Calculated properties

- Co13Ga3 in Amm2, No. 38, Al replacing Ga (next to 11 Co and 1 Ga), 1/6 substitution: r2SCAN N(E) within ~0.4 eV of E_F 0.674 states/eV per atom, spin polarization near E_F -55.86 %, net spin magnetisation per cell 41.75 Bohr magnetons, largest local spin magnetic moment μ_spin 1.816 Bohr magnetons
- Pd2SnSe3 in P-3m1, (0001) surface, 10.0 Å film: r2SCAN E_surf 0.32 J m-2